At the DFT-r2SCAN level, Mn_Zr in zirconium diboride (ZrB2) in #191 (rich limits set by the pure elements or spontaneous vacancies, ignoring other compounds) (remark: not checked against measurements; may not be converged with the cell's size) shows a solution energy (Zr-rich, Mn from bulk Mn) of 3.05 eV and a solution energy (B-rich, Mn from bulk Mn) of -0.15 eV. At the r2SCAN+rVV10 on rescaled r2SCAN geometries level, S_i in iridium monosilicide (IrSi) in #62 (most stable site, S next to 1 Si and 3 Ir, host Si displaced off the lattice sites, S taken from S2 gas) (remark: not checked against measurements) shows a solution energy (without zero-point energy) of 2.18 eV and a solution energy (with zero-point energy from r2SCAN) of 2.24 eV. At the PBEsol on r2SCAN geometries level, an extra Rh atom in hydrogenated amorphous carbon (a-C:H) with 36% H (charge +1, Fermi level at mid-gap, mean over cells' lowest sites) (remark: not checked against measurements; the glass is a bond-switching model; charge or spin leaves the guest in some cells; the glass settled further in some cells) shows a solution energy (against bulk Rh) of 2.80 eV and a solution energy (against a free Rh atom) of -3.87 eV. According to DD-PBE0 on r2SCAN geometries, an excess Ge atom dissolved in methylated organosilicate (SiCOH), one –CH3 per Si (charge +2, Fermi level at mid-gap, mean over cells' lowest sites) (remark: not checked against measurements; the glass is a bond-switching model) has a solution energy (against a free Ge atom) of 0.42 eV. At the r2SCAN+rVV10 on r2SCAN geometries level, an additional nickel atom in the amorphous HfSiO4 matrix (charge -1, Fermi level at mid-gap, mean over cells' lowest sites) (remark: not checked against measurements; a learned potential made the glass) shows a solution energy (against bulk Ni) of 3.52 eV and a solution energy (against a free Ni atom) of -1.33 eV. At the r2SCAN on r2SCAN+rVV10 geometries level, one He atom in amorphous-phase In2O3 (at one cell's lowest site, centred 2.6 Å from the nearest atom of the undisturbed glass, closest contact He to O 2.62 Å) (remark: not checked against measurements; a learned potential made the glass) shows a solution energy (from the free gas, negative if bound) of 0.13 eV. According to PBEsol on r2SCAN geometries, an additional vanadium atom in the amorphous Ta50C25N25 matrix (relaxed from the largest voids, mean over sites) (remark: not checked against measurements; a learned potential made the glass; an estimate, as the glass settled further at some sites; the glass settled further at some sites) has a solution energy (against bulk V) of -1.06 eV. According to RPBE on r2SCAN geometries, Zn_W in tungsten carbide (WC) in #187 (rich limits set by the pure elements or spontaneous vacancies, ignoring other compounds) (remark: not checked against measurements) has a solution energy (W-rich, Zn from bulk Zn) of 4.67 eV and a solution energy (C-rich, Zn from bulk Zn) of 4.26 eV. According to RPBE on rescaled r2SCAN geometries, one B atom captured by the O monovacancy in iridium oxide (IrO2) in #136 (B next to 3 O, host Ir displaced off the lattice sites, including the vacancy's formation, B taken from B2H6 with release of H2, removed O referred to the pure element) (remark: not checked against measurements) has a solution energy (without zero-point energy) of 2.11 eV and a solution energy (with zero-point energy from r2SCAN) of 1.81 eV. At the DD-PBE0 on r2SCAN geometries level, an excess W atom dissolved in methylated organosilicate (SiCOH), one –CH3 per Si (charge +1, Fermi level at mid-gap, mean over cells' lowest sites) (remark: not checked against measurements; the glass is a bond-switching model) shows a solution energy (against a free W atom) of -1.92 eV. According to PBEsol on r2SCAN geometries, an extra Sc atom in fluorosilicate glass (SiOF) with 7% F (charge 0, mean over cells' lowest sites) (remark: not checked against measurements; the glass is a bond-switching model) has a solution energy (against bulk Sc) of 1.03 eV and a solution energy (against a free Sc atom) of -3.50 eV. According to PBEsol on r2SCAN geometries, an extra Hf atom in hydrogenated amorphous silicon nitride (SiN:H) with 20% H (charge +3, Fermi level at mid-gap, mean over cells' lowest sites) (remark: not checked against measurements; the glass is a bond-switching model; the guest binds to a flaw of the glass in some cells) has a solution energy (against bulk Hf) of 2.74 eV and a solution energy (against a free Hf atom) of -4.32 eV. At the optB86b-vdW on r2SCAN geometries level, Pt_i in niobium nitride (NbN) in #187 (remark: not checked against measurements; it pushes an atom of N off its site) shows a solution energy (against bulk Pt) of 11.23 eV. At the PBEsol on r2SCAN geometries level, La on Ti's site in Ti2CN in I41/amd (an ordered alloy) (remark: not checked against measurements) shows a solution energy (against bulk La and bulk Ti) of 6.25 eV. At the optB86b-vdW on r2SCAN geometries level, Si_i in niobium carbide (NbC) in #225 (remark: not checked against measurements) shows a solution energy (against bulk Si) of 6.14 eV. According to r2SCAN+rVV10 on rescaled r2SCAN geometries, P_i in tantalum disilicide (TaSi2) in #180 (most stable site, P next to 4 Si and 4 Ta, P taken from P2 gas) (remark: not checked against measurements) has a solution energy (without zero-point energy) of 2.99 eV and a solution energy (with zero-point energy from r2SCAN) of 3.03 eV. According to RPBE on r2SCAN geometries, Fe on C's site in ZrC in Fm-3m (rich limits set by the pure elements or spontaneous vacancies, ignoring other compounds) (remark: not checked against measurements) has a solution energy (Zr-rich, Fe from bulk Fe) of 4.17 eV and a solution energy (C-rich, Fe from bulk Fe) of 5.04 eV. At the RPBE on r2SCAN geometries level, Nb_Al in copper dialuminide (CuAl2) in #140 (remark: not checked against measurements) shows a solution energy (against bulk Nb and bulk Al) of 0.25 eV. According to DD-PBE0 on r2SCAN geometries, an additional iridium atom in the amorphous Ga2O3 matrix (charge +2, Fermi level at mid-gap, mean over cells' lowest sites) (remark: not checked against measurements; a learned potential made the glass; charge or spin leaves the guest in some cells; an electronic state is unsure; the glass settled further in some cells) has a solution energy (against a free Ir atom) of -5.57 eV. At the optB86b-vdW on r2SCAN geometries level, Cd_i in titanium disilicide (TiSi2) in #63 (remark: not checked against measurements; it pushes an atom of Si off its site) shows a solution energy (against bulk Cd) of 5.54 eV. According to optB86b-vdW on r2SCAN geometries, Sn_B in titanium diboride (TiB2) in #191 (remark: not checked against measurements; may not be converged with the cell's size) has a solution energy (against bulk Sn and bulk B) of 8.74 eV. According to optB86b-vdW on r2SCAN geometries, Ca_Hf in hafnium diboride (HfB2) in #191 (rich limits set by the pure elements or spontaneous vacancies, ignoring other compounds) (remark: not checked against measurements; may not be converged with the cell's size) has a solution energy (Hf-rich, Ca from bulk Ca) of 2.29 eV and a solution energy (B-rich, Ca from bulk Ca) of -0.83 eV. According to DFT-r2SCAN, Ag on Al's site in V2AlC in P63/mmc (remark: not checked against measurements) has a solution energy (against bulk Ag and bulk Al) of 1.41 eV. At the PBEsol on r2SCAN geometries level, Ir_Si in dinickel silicide (Ni2Si) in #62 (remark: not checked against measurements) shows a solution energy (against bulk Ir and bulk Si) of 2.88 eV.